DFT (PBEsol) predicts that Cs2HgCl4 (cesium tetrachloromercurate) (P2_1, #4) (+1.6% biaxial strain in the (010) plane, other dimensions held) has an average nearest-neighbor distance ⟨dNN⟩ of 2.776 Å, a shortest Cs–neighbor distance in the first coordination shell of 3.420 Å and a distance from cesium to the furthest atom in its first coordination sphere of 4.373 Å. DFT (r2SCAN) gives Cd2PdIn (F-43m) (on the lattice of Mg2PdIn) an average nearest-neighbor distance ⟨dNN⟩ of 2.871 Å and a ⟨dNN⟩ (Cd site, 8-fold coordination) of 2.871 Å. DFT (PBE) gives a sheet of NbSn2SSe5 (-1% biaxial strain in its plane) an average nearest-neighbor distance ⟨dNN⟩ of 2.604 Å, a height difference Δz between the highest and lowest atoms of 3.418 Å, a shortest S–neighbor distance in the first coordination shell of 2.591 Å and a distance from sulfur to the furthest atom in its first coordination sphere of 2.627 Å. DFT (PBEsol) gives Ni6GeSi5 (Pmm2, #25) (-3.6% biaxial strain in the (001) plane, other dimensions held) an average nearest-neighbor distance ⟨dNN⟩ of 2.316 Å, a shortest Si–neighbor distance in the first coordination shell of 2.307 Å and a distance from silicon to the furthest atom in its first coordination sphere of 2.635 Å. rVV10 predicts that H4FePtO4 (P2/m, #10) (on the lattice of H4FeNiO4) (remark: doubtful) has an average nearest-neighbor distance ⟨dNN⟩ of 1.214 Å and a ⟨dNN⟩ (Pt site, 6-fold coordination) of 2.273 Å. DFT (PBEsol) gives AlIn3O6 (R3) (on the lattice of Ti3AlO6) an average nearest-neighbor distance ⟨dNN⟩ of 1.879 Å and a ⟨dNN⟩ (In site, 6-fold coordination) of 2.088 Å. DFT (PBEsol) gives BaSrCd4Si4 (Cm, #8) (+3% biaxial strain in the (001) plane, other dimensions held) an average nearest-neighbor distance ⟨dNN⟩ of 2.780 Å, a shortest Si–neighbor distance in the first coordination shell of 2.504 Å and a distance from silicon to the furthest atom in its first coordination sphere of 2.840 Å. DFT (PBEsol) gives CdSnO3 (C2/m) (+2% biaxial strain in the (010) plane, other dimensions held) an average nearest-neighbor distance ⟨dNN⟩ of 2.068 Å, a shortest Sn–neighbor distance in the first coordination shell of 1.984 Å and a distance from tin to the furthest atom in its first coordination sphere of 2.230 Å.